{"formula": "RhSbAs", "sg": "P21/c", "case": "tellurium-for-arsenic substitution (TeAs), Δμ at the growth limit of lowest defect ΔH_f", "xc": "r2SCAN with HSE06 band edges", "remark": "further charges may be stable", "formation energy for E_F in the middle of the band gap [eV]": 0.42}
{"formula": "V5S4", "sg": "I4/m", "case": "(100) facet, S-terminated, with V beneath", "xc": "r2SCAN meta-GGA", "displacement of surface sulfur atoms away from the middle of the slab [Å]": 0.10}
{"formula": "Sr2In2O5", "sg": "C2/m", "case": "Li on Sr's site, in the growth that favours it most", "xc": "r2SCAN with HSE06 band edges", "remark": "further charges may be stable", "formation energy for E_F in the middle of the band gap [eV]": 0.89}
{"formula": "NdGa3(BO3)4", "sg": "R32", "case": "antisite gallium on the neodymium sublattice (GaNd), Δμ at the growth limit of lowest defect ΔH_f", "xc": "r2SCAN with HSE06 band edges", "remark": "further charges may be stable", "formation energy in the 0 charge state with the Fermi level at the valence band maximum [eV]": 1.38, "formation energy in the -1 charge state with the Fermi level at the valence band maximum [eV]": 5.88, "formation energy in the -2 charge state with the Fermi level at the valence band maximum [eV]": 10.26}
{"formula": "Mg6SnO8", "sg": "Fm-3m", "case": "(100) facet, Mg2SnO4-terminated, with O beneath, from the bulk band edges", "xc": "HSE06 hybrid DFT", "ionization potential [eV]": 6.51}
{"formula": "TiTa2AlC2", "sg": "P63/mmc", "case": "(10-10) facet, terminated by 0.5 Al (out of TiAl), with Ta (out of TaC), C (out of TaC), TiAl0.5 (out of TiAl) and TaC beneath", "xc": "r2SCAN meta-GGA", "displacement of surface aluminum atoms away from the middle of the slab [Å]": -0.31}
{"formula": "Mg2GeS4", "sg": "Pnma", "case": "Li on Mg's site, site 4c at 0.23 0.25 0.5", "xc": "DD-RSH-CAM", "(+1/−1) charge transition level above the VBM [eV]": 1.19, "(+1/−1) charge transition level below the CBM [eV]": 3.07}
{"formula": "Ca2SbF", "sg": "Cmce", "case": "(001) surface, ending in Sb over Ca", "xc": "r2SCAN+rVV10", "empty surface state depth below E_C [eV]": 0.53, "tensile surface stress τ averaged over in-plane directions [N/m]": 0.9}